Cr₄ZrSe₈ (space group P-3m1, #164), +0.75% biaxial strain in the (0001) plane
functional: OFR2
density of states within about 0.4 eV of the Fermi energy: 0.351 states/eV per atom
DOS spin polarization near E_F: 58.68 %
largest atomic spin magnetic moment: 2.897 μ_B